Computed values

| crystal | system | method | remark | (+1/0) CTL referenced to the VBM of β-Ga2O3 [eV] |
|---|---|---|---|---|
| oxygen vacancy (V_O) in the vicinity of the β-Ga2O3(-201)/amorphous Al2O3 interface | d = 0.7 Å from interface 2 into a-Al2O3, first shell 2 Al / 2 Ga | TASK | one site in one model; a metastable level in HSE06; the same calculation in HSE06 missed its lab check | 3.10 |